Simulation summary

[r²SCAN+rVV10] amorphous SiO2 with 4.1 OH per nm², P atom (in ClP; bonded to Cl, and to 2 O of the surface) of the adsorbed product of the step O-H* + O-PCl2* → (O)2PCl* + HCl (earlier: PCl3 binds at O-H and loses Cl as HCl), coverage 0.69 per nm² (remark: one small patch, and a learned potential made the glass; the surface is metastable, as it has a lower form; the product may have lower forms): d(P–Cl) = 2.11 Å, P–O bond length to the surface = 1.61 Å, height above the topmost non-hydrogen atom of the adsorbate-free surface = -0.3 Å